An O atom (bonded to 3 In; 3.69 Å from the defect) at interstitial H (charge -1; as H on metal; nearest metals In at 1.8 Å, In at 2.7 Å, Zn at 2.9 Å, In at 2.9 Å and Zn at 3.5 Å) in amorphous In-Zn oxide (In:Zn = 1:1) was studied in LAK on r²SCAN geometries (remark: such values missed their lab check; a learned potential made the glass; the structure isn't a minimum in HSE06; usually not the lowest form at this charge), where its C_Q(¹⁷O) equals 5.32 MHz.
Within r²SCAN, an O atom (bonded to 4 In; 3.64 Å from the defect) at an O vacancy holding one H (charge -1; as H on metal; the missing O was bonded to 3 In and 1 Ga; nearest metals In at 1.9 Å, In at 2.0 Å, Ga at 2.1 Å, In at 2.7 Å and Ga at 3.7 Å) in amorphous ternary oxide containing indium and gallium in a mole ratio of 3 to 1 (remark: such values missed their lab check; a learned potential made the glass; it may ionize in a larger cell; metals trap two of the electrons, and in HSE06 such forms are almost never as stable as charge +1) is found to have a C_Q(¹⁷O) of -2.44 MHz and a quadrupolar asymmetry of 0.61.
An O atom (bonded to 1 Ga and 2 Zn at 1.84 to 1.96 Å) (the lower in coupling of 2 such) in amorphous Ga-Zn oxide (Ga:Zn = 1:5) (defect-free, quenched sample 4) was studied in r²SCAN with semicore states (remark: such values missed their lab check; a learned potential made the glass), where its C_Q(¹⁷O) equals 2.66 MHz.
An O atom (bonded to 1 Ga and 3 Zn; 3.31 Å from the defect) at an O vacancy with one H 2.4 Å away (charge -1; as H on metal; the missing O was bonded to 2 Ga and 1 Zn; the metals nearest to the vacant site are Zn at 1.4 Å, Ga at 1.4 Å, Ga at 2.0 Å, Zn at 3.4 Å and Zn at 3.7 Å) in a-InGaZnO4 (cooling rate 3 K/ps) was studied in LAK on r²SCAN geometries (remark: such values missed their lab check; a learned potential made the glass; it may ionize in a larger cell; metals trap two of the electrons, and in HSE06 such forms are almost never as stable as charge +1), where its C_Q(¹⁷O) equals -2.67 MHz.